AgAuAl [Amm2] | EAM (force field) | atomic volume: 17.4 A^3/atom
AlSb (aluminum antimonide) [No. 63] | PET-OMat-S (machine-learned potential) | Debye temperature (elastic): 170.1 K [expt.: AlSb (F-43m): Debye temperature = 292 K]
Li2ZnSiO4 (lithium zinc silicate) [No. 12] | rigid-ion Morse (force field) | lowest zone-center optical phonon frequency (negative if imaginary): 91.77 1/cm
triple perovskite barium nickel niobate, under uniaxial strain of -2.25% in the [11-20] direction | PBEsol (remark: doubtful) | hole eff. mass (directional harmonic avg.): 3.158 m0
ZnGa4As4S [R3m] | PET-OMAD-S (machine-learned potential) | formation enthalpy: -0.39 eV per atom
Zn2Si2P3As [C2] | r2SCAN+D3(BJ)+SOC | hole eff. mass (directional harmonic avg.): 0.262 m0
Ba2SnTiO6 [No. 225] | MACE-MPA-0 (machine-learned potential) | atomic volume: 13.8 A^3/atom
TiSi3C4 [No. 38] | r2SCAN | Debye temperature (elastic): 907.0 K